First-principles data

Compound  Space group  System  Functional  Result
Au2Ag2In  #156  -  PET-OMat-S (machine-learned potential)  formation energy 0.00 eV/atom
SnReS2Se2  #156  -  r2SCAN+rVV10  density of states within about 0.2 eV of the Fermi level 0.415 states/eV per atom
WMoSe3Te  #156  -2.25% uniaxial strain along [1-100]  PET-OMat-S+D3(BJ) (machine-learned potential)  volume 20.7 Å³/atom
IrCoAl4  #65  +1.5% uniaxial strain along [100]  MACE-MPA-0 (machine-learned potential)  volume 16.1 Å³/atom